Calculated properties

DFT (PBE) gives Pr4SbO4I (Cmmm) a formation energy of -2.66 eV per atom. rev-vdW-DF2 gives Cs2AuH2 (P-3m1) a density of 4.23 g/cm³, an energy above competing phases of 57 meV/atom and a states at Fermi level of 0.41 per eV per atom. r2SCAN meta-GGA predicts that rhombohedral Co3VZr2 (#166) has a volume of 14.3 Å³ per atom. DFT (PBE) gives orthorhombic BeP2O6 (#24) a formation energy of -2.21 eV per atom. r2SCAN meta-GGA predicts that monoclinic ReK2Cl6 (#14) has a density of 3.25 g/cm³, an energy above competing phases of -122 meV/atom and a cohesive energy of 3.47 eV/atom. Experimentally, ReK2Cl6 (Fm-3m) has a density of 3.34 g/cm³. r2SCAN meta-GGA gives orthorhombic Fe4Sr4O11 (#65) a formation energy of -2.32 eV per atom. r2SCAN meta-GGA predicts that cubic RhEuH3 (#221) has a formation energy of -0.64 eV per atom. DFT (PBE) gives monoclinic Sn2RhTb2 (#12) a volume of 24.5 Å³ per atom. r²SCAN+rVV10 gives tetragonal SnHgAg2S4 (#82) a density of 5.65 g/cm³ and a cohesive energy of 3.15 eV/atom. Experiment gives SnHgAg2S4 (orthorhombic) a density of 5.774 g/cm³ (calculated from lattice parameters, X-ray). PBEsol+DMFT at 600 K with U = 4 eV, J = 0.44 eV and a fixed double counting, paramagnetic predicts that Co2Ni (Pnma) (u: 4.0, j: 0.44, double counting: fixed, kelvin: 600) has a paramagnet's gap by DMFT of 0.0 eV, a mass enhancement by DMFT of 1.4, an electronic heat capacity coefficient γ by DMFT, per formula unit of 33.3 mJ/(mol K²), a paramagnet's largest lasting local moment along one axis by DMFT of 0.4 μB and a largest instantaneous local moment along one axis by DMFT of 1.44 μB. HSE06 hybrid DFT gives triclinic W2Fe3Mn3O12 (#1) a band gap by HSE06 of 1.96 eV. r²SCAN+U predicts that orthorhombic MnCuKF7 (#74) has a largest atomic moment of 2.53 μB, a magnetisation of 0.00 T and a lead of parallel spins over the best other order of -9 meV per magnetic atom. r²SCAN+U predicts that Co8O3(PO4)4Cl (P1) has a magnetic moment of 0.03 μB per atom. HSE06 hybrid DFT gives orthorhombic MnCuKS2 (#66) a theoretical least direct gap of 2.94 eV. r²SCAN+rVV10 predicts that Sr2PtH2 (I4/mmm) has a density of 6.47 g/cm³, an energy above competing phases of 105 meV/atom and a cohesive energy of 3.58 eV/atom. r²SCAN with independent particles and HSE06's gap gives Ca4Cd2AsP3 (Cm) (gap: HSE06, wavelength: 589, thickness: 500) an electronic permittivity by independent particles of 8.50.